Computed values

crystal & space group & system & functional & remark & zirconium-91 principal hyperfine coupling (smallest in magnitude) [MHz] & intermediate-magnitude principal value of the ⁹¹Zr hyperfine tensor [MHz] & largest-magnitude principal value of the ⁹¹Zr hyperfine tensor [MHz] \\
\hline
tetragonal zirconium silicate & I4$_{1}$/amd, No. 141 & H–F complex (H$_{\mathrm{i}}$–F$_{\mathrm{O}}$), charge -1, spin 1/2, about C1 symmetry, nucleus: Zr with 7 O at 2.19 to 2.35 Å and 1 F at 2.30 Å, with the most spin & DFT-HSE06 & hardly checked against measurements for such a metal; much of the isotropic part may be the PAW potential's error; the isotropic part is numerically unsure by about 3 MHz; the orbital term is left out, and may be large; the isotropic part lacks core polarization & 98.4 & 129 & 186 \\
HfZrO4 & Pc & Al on Hf's site next to W on Hf's site, polar orthorhombic phase, Hf and Zr in alternate (001) planes, charge -2, spin 3/2, about C1 symmetry, nucleus: Zr with 7 O at 2.05 to 2.29 Å, 3.42 Å from the atom with the most spin & DFT-HSE06 & hardly checked against measurements for such a metal; the isotropic part is numerically unsure by about 3 MHz; the isotropic part lacks core polarization & -3.38 & -3.86 & -4.55 \\
monoclinic ZrO2 & P21/c & Nb on Zr's site, charge 0, spin 1/2, about C1 symmetry, nucleus: Zr with 7 O at 2.05 to 2.28 Å, 3.43 Å from the atom with the most spin & DFT-HSE06 & hardly checked against measurements for such a metal; the isotropic part is numerically unsure by about 3 MHz; the isotropic part lacks core polarization & -11.8 & -13.0 & -14.2 \\
monoclinic hafnium oxide & - & Cu–Zr complex (Cu$_{\mathrm{i}}$–Zr$_{\mathrm{Hf}}$), charge 0, spin 1/2, about C1 symmetry, nucleus: Zr with 7 O at 2.10 to 2.32 Å and 1 Cu at 2.55 Å, part of the defect and with the most spin & DFT-HSE06 & hardly checked against measurements for such a metal; this charge is never the stable one; much of the isotropic part may be the PAW potential's error; the isotropic part is numerically unsure by about 3 MHz; the orbital term is left out, and may be large; the isotropic part lacks core polarization & -17.8 & 18.8 & 26.4 \\